{"compound": "GaZnNi4Hf2", "space_group": "P-3m1, #164", "system": "-1.6% uniaxial strain along [1-100]", "method": "r2SCAN meta-GGA", "average transverse strain [%]": 0.563}
{"compound": "ZrSnSe2Te2", "space_group": "P-3m1", "system": "-3% biaxial strain in the (0001) plane", "method": "rev-vdW-DF2", "electronic DOS in a window of about ±0.2 eV centered on the Fermi energy [states/eV per atom]": 0.563, "E_strain [meV atom⁻¹]": 15.42, "⟨σ∥⟩ (tension positive) [GPa]": -1.930}